Simulation summary

RPBE on r2SCAN geometries run on substitutional molybdenum on an titanium site in a-Ti35Al15N50, averaged over the different sites (remark: not checked against measurements; a learned potential made the glass; the electronic state varies in some hops; sites were chosen for an easy hop of the host's atom) finished: barrier to hop into a neighbouring Ti vacancy = 0.77 eV
PBEsol on r2SCAN geometries run on substitutional copper on an titanium site in a-TiN, averaged over the different sites (remark: not checked against measurements; a learned potential made the glass; only 2 sites gave a value; sites were chosen for an easy hop of the host's atom) finished: barrier to hop into a neighbouring Ti vacancy = 0.22 eV, activation energy of the vacancy hop relative to Ti's own (barrier difference less binding) = -0.92 eV
RPBE on r2SCAN geometries run on substitutional bismuth on an titanium site in a-Ti42C17N41, averaged over the different sites (remark: not checked against measurements; a learned potential made the glass; sites were chosen for an easy hop of the host's atom) finished: barrier to hop into a neighbouring Ti vacancy = 0.72 eV
RPBE on r2SCAN geometries run on Ag on Ti's site in amorphous Ti42C17N41, mean over sites (remark: not checked against measurements; a learned potential made the glass; only 1 site gave a value; sites were chosen for an easy hop of the host's atom) finished: barrier to hop into a neighbouring Ti vacancy = 0.34 eV